Computed values

r²SCAN+rVV10 predicts that triclinic C8H12Cd2O11 (No. 2) has a H–O nearest-neighbor distance of 0.97 Å, a H–C nearest-neighbor distance of 1.09 Å, a C–O nearest-neighbor distance of 1.25 Å and a Cd–O nearest-neighbor distance of 2.20 Å.
DFT-r2SCAN gives rhombohedral TlBa2ReO6 (No. 148) a Re–O nearest-neighbor distance of 1.88 Å, a Ba–O nearest-neighbor distance of 2.64 Å and a Tl–O nearest-neighbor distance of 2.69 Å.
DFT-r2SCAN gives Y3IrSn2 (Pnma) an Ir–Sn nearest-neighbor distance of 2.74 Å and an Y–Ir nearest-neighbor distance of 2.88 Å.
DFT-r2SCAN predicts that Cs2PoOF4 (Cmcm) has a Po–O nearest-neighbor distance of 1.90 Å, a Po–F nearest-neighbor distance of 2.17 Å and a Cs–F nearest-neighbor distance of 2.92 Å.
DFT-r2SCAN gives orthorhombic ZrNiB4 (No. 65) a NN B–B separation of 1.70 Å, a Ni–B nearest-neighbor distance of 2.18 Å and a Zr–B nearest-neighbor distance of 2.51 Å.
DFT-r2SCAN predicts that Sr2PtTeO6 (C2/m) has a Te–O nearest-neighbor distance of 1.90 Å, a Pt–O nearest-neighbor distance of 2.02 Å and a Sr–O nearest-neighbor distance of 2.46 Å.
r²SCAN+U predicts that mozartite CaMnSiO4(OH) has a H–O nearest-neighbor distance of 1.03 Å, a Si–O nearest-neighbor distance of 1.63 Å, a Mn–O nearest-neighbor distance of 1.86 Å and a Ca–O nearest-neighbor distance of 2.30 Å.
DFT-r2SCAN gives orthorhombic Y3NiSn2 (No. 62) a Ni–Sn nearest-neighbor distance of 2.65 Å and an Y–Ni nearest-neighbor distance of 2.90 Å.